First-principles data

| Crystal | Case | Method | Remark | Effective coordination number around Sc | Mean bond length at Sc sites [Å] | Effective coordination number around Zr | Mean bond length at Zr sites [Å] | Effective coordination number around O | Mean bond length at O sites [Å] |
|---|---|---|---|---|---|---|---|---|---|
| polar o-ZrO₂ with 12.5% of the cations replaced by Sc and 3.12% of the O sites left vacant as compensation | in-plane lattice fixed to the polar phase's (111) plane at 0% biaxial strain, most stable orientation of this phase, one Zr₂₈Sc₄O₆₂ special quasirandom structure | r2SCAN+rVV10 | the best-oriented polar phase is strongly distorted | 6.2 | 2.136 | 6.5 | 2.140 | 3.4 | 2.141 |